According to r²SCAN on HSE06 geometries, the Co_i defect in wurtzite gallium nitride (P63mc) (charge +1, spin 1, about C3v symmetry, nucleus: Ga with 4 N at 1.94 to 1.95 Å, 4.06 Å from the atom with the most spin, mean of 3 alike) has a ⁶⁹Ga nuclear quadrupole coupling eQV_zz/h of 7.30 MHz and an integrated spin magnetization in the atom's Voronoi volume of 0.011 electrons.